First-principles data

Within LAK on r2SCAN geometries, an O atom (bonded to 1 In and 2 Ga at 1.81 to 2.18 Å) in amorphous InGaZnO₄ with a low mass density of 4.75 g cm⁻³ (defect-free quenched configuration #8) (remark: such values missed their lab check; a learned potential made the glass) is found to have a ¹⁷O C_Q of 5.38 MHz.